First-principles data

| compound | symmetry | case | method | nearest F–Mo separation [Å] | nearest F–N separation [Å] | off-center displacement of F from the vacancy at the nearest ideal Mo site [Å] | d(F–nearest vacant N site) [Å] |
|---|---|---|---|---|---|---|---|
| MoN (molybdenum nitride) | Pnma, no. 62 | V_Mo–F complex, F with 2 Mo and 3 N neighbors, host N shifted to off-lattice positions | r2SCAN meta-GGA | 2.07 | 2.18 | 0.94 | 1.5 |